Calculated properties

rigid-ion Morse (force field) predicts that Sr$_3$Ti$_2$SnO$_9$ (strontium titanium tin oxide) (P$\bar{3}$m1) (-3.6% uniaxial strain along [11-20]) has a strain energy of 13.38 meV/atom and an applied uniaxial stress (σ > 0 for tension) of -9.710 GPa. SG4 predicts that Sc2CuAl3 (P-6m2) has a DOS within ~0.2 eV of E$_F$ of 0.585 states/eV per atom. mBEEF gives ordered Sr$_{2.5}$Ca$_{0.5}$Ag$_2$Zn (C2/m) (at 8 GPa) a DOS within ~0.4 eV of E$_F$ of 0.671 states/eV per atom. DFT (LDA) gives Ca$_3$S$_2$BrCl (Cm) an atomic volume of 25.9 Å^3/atom. DFT (r2SCAN) predicts that Ag$_2$GaBO$_4$ (I$\bar{4}$) (+1.5% biaxial strain in the (001) plane) (remark: without LO-TO splitting) has an ω$_{max}$(Γ) of 876 1/cm. DFT (PBEsol) predicts that the Mo-Pt-Cu compound Mo$_4$Pt$_3$Cu (Cmm2) has an incompressibility of 286 GPa. DFT (PBEsol) predicts that gamma-TiAl has an elastic Debye temperature θ$_D$ of 567.5 K. HISS gives FeGe$_2$ (iron germanide) (Fmmm) an atomic volume of 14.9 Å^3/atom. MACE-MPA-0+D3(BJ) (machine-learned potential) predicts that RbK₄AuSb₂ (rubidium potassium gold antimonide) (R-3m) has an enthalpy of formation of -0.48 eV/atom. SevenNet-l3i5 (machine-learned potential) predicts that Y$_2$O$_2$Te (I4/mmm) (-0.8% uniaxial strain along [100]) has an atomic volume of 19.6 Å^3/atom. DFT (PBEsol) gives the Pd-Cd-Zn compound Pd$_2$CdZn$_6$ (P$\bar{6}$2m) an enthalpy of formation of -0.20 eV/atom. DFT (PBEsol) gives In2Al4P5As (P3m1) a polycrystalline shear wave velocity of 3.341 km/s and an elastic Debye temperature θ$_D$ of 392.9 K. DFT (LDA) gives the Ti-Cu compound Ti$_3$Cu$_2$ (I4/mmm) (at 8 GPa) an atomic volume of 13.2 Å^3/atom. hybrid DFT (HSE06) gives the Nb-Cu-Co compound NbCuCo$_4$ (F$\bar{4}$3m) a calculated band gap of 0.00 eV. DFT (PBEsol) predicts that Ca$_4$Po$_3$Te (Pm$\bar{3}$m) (remark: doubtful) has an average high-frequency dielectric constant of 7.682 and a long-wavelength index of refraction (isotropic average) of 2.772. DFT (r2SCAN) predicts that SrGaAlTeSe3 (Aem2) has a hole effective mass (harmonic mean over directions) of 0.692 m_e.